Computed values

Ga11Ti2V11O48 (P1); r²SCAN with the gap of HSE06, with independent particles; film extinction coefficient at 193 nm 1.19
Ti2GaN MAX phase; r2SCAN; majority-minus-minority spin polarisation of the current 0.00 %; minimum plasma frequency over all directions 3.77 eV; maximum plasma frequency over all directions 3.84 eV; resistivity–mean free path product 15.3 10⁻¹⁶ Ω m²; best-axis ρλ product 13.9 10⁻¹⁶ Ω m²; (ρλ)_max (worst axis) 16.1 10⁻¹⁶ Ω m²
Hg2Be9Te9 (P3m1); r2SCAN; ρ_calc 5.59 g/cm^3; energy relative to competing phases 39 meV atom⁻¹; E_coh 3.16 eV/atom
HfBi (P4/nmm); r²SCAN+D4; maximum plasma frequency over all directions 4.87 eV; resistivity–mean free path product 15.7 10⁻¹⁶ Ω m²; best-axis ρλ product 13.0 10⁻¹⁶ Ω m²; (ρλ)_max (worst axis) 26.7 10⁻¹⁶ Ω m²